First-principles data

DFT (r2SCAN) run on Ta2VPd9 (P4/mmm) finished: sizes of spin moments (with spin-orbit coupling, V) = 2.34 μB
DFT (r2SCAN) run on ScHfGa2 (P4/mmm) finished: sizes of spin moments (with spin-orbit coupling, Sc) = 0.31 μB, net spin moment (with spin-orbit coupling) = 0.37 μB per formula unit
r2SCAN+rVV10 run on Cu2TaS4 (P-42m) finished: sizes of spin moments (with spin-orbit coupling, Cu) = 0.17 μB, net spin moment (with spin-orbit coupling) = 0.90 μB per formula unit
DFT (r2SCAN) run on VCr4Ir5 (P4/mmm) finished: sizes of spin moments (with spin-orbit coupling, V) = 0.22 μB, sizes of spin moments (with spin-orbit coupling, Cr) = 2.62 μB
DFT (r2SCAN) run on CrPdAu2 (Fm-3m) finished: sizes of spin moments (with spin-orbit coupling, Cr) = 3.71 μB
DFT (r2SCAN) run on VPd2Pt3 (P21/m) finished: sizes of spin moments (with spin-orbit coupling, V) = 1.32 μB
DFT (r2SCAN) run on RhPtCu (P3m1) finished: sizes of spin moments (with spin-orbit coupling, Rh) = 0.32 μB, net spin moment (with spin-orbit coupling) = 0.37 μB per formula unit
DFT (r2SCAN) run on Bi2CuIrO8 (Cmmm) finished: sizes of spin moments (with spin-orbit coupling, Cu) = 0.56 μB, sizes of spin moments (with spin-orbit coupling, Ir) = 0.54 μB, net spin moment (with spin-orbit coupling) = 1.98 μB per formula unit